We ran PBEsol+SOC on Ti2CoAl3 (Cmmm) and found that its net magnetization is 0.16 μ_B/atom.
We ran r2SCAN on CaWO4 (I41/a) (+3% uniaxial strain along [001]) and found that its mean lateral strain ε$_{lat}$ is -0.613 %.
We ran rSCAN on TiSiC$_2$ (No. 160) (R3m ordering, 38% unlike pairs) (remark: doubtful: it includes the strain energy of another functional's geometry) and found that its energy relative to the R3m ordering with 25% unlike pairs is 22.24 meV atom⁻¹.
When In$_3$Au$_3$Ni$_3$Pd (No. 156) is calculated with PBEsol, the volume is 16.9 A^3/atom.
We ran MACE-MPA-0 (machine-learned potential) on ZnAg$_2$Sm (No. 166) (remark: doubtful: it relaxed to a cell whose proportions differ from the given one's by over 8%; without LO-TO splitting) and found that its top zone-centre optical mode is 141 cm⁻¹.
When ZrMoNi2Ge4 (P4mm) is calculated with SevenNet-l3i5 (machine-learned potential) (remark: doubtful: it relaxed to a cell whose proportions differ from the given one's by over 8%), the E$_f$ is -0.44 eV atom⁻¹.
We ran HSE06 on Ta6C3N (R3) (remark: doubtful: it includes the strain energy of another functional's geometry) and found that its E$_f$ is -0.81 eV atom⁻¹.
We ran r2SCAN+D3(BJ) on C$_{10}$H$_8$N$_2$S$_2$ (No. 14) (external pressure of 3 GPa) (remark: doubtful) and found that its harmonic mean of the directional hole effective masses is 1.282 m₀.
When Sc2Ni2S7 (Fd-3m) is calculated with rev-vdW-DF2, the electronic DOS in a window of about ±0.4 eV centered on the Fermi energy is 0.373 states/eV per atom.
We ran PET-OMAD-S (machine-learned potential) on TaLuN$_2$ (No. 194) and found that its volume is 11.3 A^3/atom.
We ran HSE06 on BiMg$_6$SbN (No. 216) (+2% isotropic strain within the (001) plane) and found that its electronic DOS in a window of about ±0.2 eV centered on the Fermi energy is 0.313 states/eV per atom.
When CH7Al3O (P-1) is calculated with rVV10, the harmonic mean of the directional hole effective masses is 1.188 m₀.
When In2CoSn (P63/mmc) is calculated with SevenNet-l3i5 (machine-learned potential), the E$_f$ is 0.13 eV atom⁻¹.
We ran HSE06 on TlSiP (No. 160) and found that its volume is 24.5 A^3/atom.
When tetragonal SrZrO3 (I4/mcm) (at 6 GPa) is calculated with PBEsol (remark: doubtful), the harmonic mean of the directional hole effective masses is 0.770 m₀.
We ran PET-OMat-S (machine-learned potential) on Hg$_6$Pd (No. 166) and found that its volume is 31.1 A^3/atom.